First-principles data

rev-vdW-DF2 gives the band of the P-H stretch of PH2 bonded to Si (2 modes per cell) at the reacting site after the step PH3(g) → PH2* + H* (at the two atoms of one dimer (bare Si and bare Si)) on clean Si(001)-2×1 (2.4 nm² cell) (remark: not checked against measurements; the product may have lower forms) a per-cell infrared absorption intensity for light polarized normal to the surface of 3.2 km/mol.
GGA-PBEsol gives the band of the bend of OH bonded to two Al (the 2nd highest in wavenumber of 4 such; one mode per cell) at the reacting site after the step O-SiMe3* + AlMe3 → O-AlMe2* + SiMe4 (earlier: SiMe3(NMe2) binds at O-H and loses NMe2 as HNMe2) on surface-hydroxylated α-Al₂O₃(0001) with bridge-bonded OH at an areal density of 15.3 nm⁻² (1.4 nm² cell) (remark: not checked against measurements; the product may have lower forms; rough, from few k-points) an IR intensity per cell summed over both in-plane directions of 170 km/mol.
r2SCAN+rVV10 gives the band of the bend of OH bonded to Hf and Si (one mode per cell) at the reacting site after the step O-Hf(OMe)3* + H2O → O-Hf(OH)(OMe)2* + MeOH (earlier: Hf(OMe)4 monomer binds at O-H and loses OMe as MeOH) on (101) surface of α-cristobalite SiO₂ with 4.9 Q³ silanols/nm² (1.6 nm² cell) (remark: not checked against measurements; the product may have lower forms) a per-cell infrared absorption intensity for light polarized normal to the surface of 20 km/mol.
GGA-PBEsol predicts that the band of the bend of NH bonded to two Si (mixed with the rock of BH2 bonded to B and N; the 3rd highest in wavenumber of 3 such; one mode per cell) at the reacting site after the step N-H* + B2H6 → N-B2H5* + H2 on β-Si₃N₄(0001) functionalized with NH₂ at 6.0/nm² and NH at 6.0/nm² (1.5 nm² cell) (remark: not checked against measurements; the product may have lower forms) has a per-cell infrared absorption intensity for light polarized normal to the surface of 2.1 km/mol.
r2SCAN+rVV10 gives the band of the bend of OH bonded to two Hf (the 2nd highest in wavenumber of 7 such; one mode per cell) at the reacting site after the step O-HfCl3* + H2O → O-HfCl2(OH)* + HCl (earlier: HfCl4 binds at O-H and loses Cl as HCl) on a-HfO₂ with 6.7 surface OH sites per nm² (1.2 nm² cell) (remark: not checked against measurements; one small patch, and a learned potential made the glass; the product may have lower forms) a per-cell infrared absorption intensity for light polarized normal to the surface of 0.0 km/mol.
rev-vdW-DF2 gives the band of the symmetric Ru-F stretch of F bonded to three Ru (one mode per cell) at the reacting site before the step F* + SiF3* → SiF4 (earlier: SiF4 dissociates at its bond to F) on bare ruthenium (0001) substrate (1.0 nm² cell) (remark: not checked against measurements) a per-cell infrared absorption intensity for light polarized normal to the surface of 2.9 km/mol.
GGA-PBEsol predicts that the band of the bend of SiH bonded to two Ge and Si (2 modes per cell) at the reacting site after the step SiH2Cl2(g) → SiHCl2* + H* (at the two atoms of one dimer (bare Si and bare Si)) on clean 2×1-reconstructed Si₀.₅Ge₀.₅(001) surface (2.5 nm² cell) (remark: not checked against measurements; the product may have lower forms) has a per-cell infrared absorption intensity for light polarized normal to the surface of 0.9 km/mol.
GGA-PBEsol predicts that the band of the torsion of OH bonded to Ga (one mode per cell) at the reacting site before the step O-ZrCl3* + H2O → O-ZrCl2(OH)* + HCl (earlier: ZrCl4 binds at O-H and loses Cl as HCl) on a-InGaZnO₄ with 6.9 surface OH sites per nm² (1.2 nm² cell) (remark: not checked against measurements; one small patch, and a learned potential made the glass; other bonds also changed, which the equation doesn't show) has a per-cell infrared absorption intensity for light polarized normal to the surface of 12 km/mol.
GGA-PBEsol predicts that the band of the up-and-down vibration of H bonded to three Mo (mixed with the in-plane vibration of H bonded to three Mo; one mode per cell) at the reacting site before the step Et* + H* → C2H6 (earlier: C2H6 dissociates at a bond to H) on bare molybdenum (110) substrate (1.1 nm² cell) (remark: not checked against measurements) has a per-cell infrared absorption intensity for light polarized normal to the surface of 0.3 km/mol.
rev-vdW-DF2 predicts that the band of the Ge-S stretch of SH bonded to Ge (3 modes per cell) at the reacting site before the step S-H* + Hf(NMe2)4 → S-Hf(NMe2)3* + HNMe2 on Ge(100)-(2×1), with one SH and one H on each dimer, and every SH on the same side of the row (1.3 nm² cell) (remark: not checked against measurements) has a per-cell infrared absorption intensity for light polarized normal to the surface of 14 km/mol.